Simulation summary

crystal, space group, case, functional, remark, result
orthorhombic ordered Ga0.8Al0.2P0.8As0.2, "Imm2, orthorhombic", +1.6% (010) biaxial strain, MACE-MPA-0 (machine-learned potential), -, "energy relative to the unstrained cell 5.352 meV/atom; mean in-plane stress, positive in tension 2.468 GPa"
antiperovskite Mg3NAs, "Pm-3m, cubic", -, HSE, -, volume 14.8 Å³/atom
cubic ordered In0.75Al0.25N, "P-43m, cubic", +1% (001) biaxial strain, PET-MAD-S 1.6 (machine-learned potential), -, "energy relative to the unstrained cell 1.537 meV/atom; mean in-plane stress, positive in tension 1.707 GPa"
tetragonal CaAuSi, "P4/nmm, tetragonal", -, GGA-PBEsol, -, energy of formation -0.52 eV/atom
SnCd3S2Se2, R3m, -, PET-MAD-S 1.6 (machine-learned potential), -, bulk modulus 66 GPa
monoclinic PbCd3S4, "Cm, monoclinic", +3% (100) biaxial strain, r²SCAN, without LO-TO splitting, top optical phonon 296 cm-1
In3BN2P2, P-4m2, -, DFT-LDA, -, density of states within about 0.2 eV of the Fermi level 0.122 states/eV per atom
InAl4P5, R3m, on the lattice of InGa4P5, HSEsol, -, calculated band gap 1.61 eV